DFT results

Compound  Case  Method  Remark  Result
α-quartz SiO₂(0001) surface with 9.7 geminal OH groups per nm²  etch step (*O)SiF3 + HBr(g) → *OH + SiBrF3(g) (HBr breaking the last Si-O back bond; once the site has reacted with 1 HF), lateral cell size: 1.44 nm²  RPBE//r2SCAN+rVV10  r2SCAN+rVV10 missed its lab check on barriers  activation barrier relative to the adsorbed reactants 1.72 eV; ETS (relative to separated reactants) 1.81 eV; ΔE‡_rev (adsorbed products → TS) 2.04 eV; overall barrier height (greatest energy of any state above any preceding one, desorption steps included) 1.81 eV
Si(110), with one H on each top Si atom  etch step (*Si)(*SiH)2SiF + HF(g) → (*Si)(*SiH)SiF2 + *SiH2 (HF breaking the Si-Si chain bond), 1.25 nm² cell  HSE06-D3(BJ)//r2SCAN+rVV10  r2SCAN+rVV10 missed its lab check on barriers  activation barrier relative to the adsorbed reactants 2.03 eV; ETS (relative to separated reactants) 1.76 eV; backward barrier 1.99 eV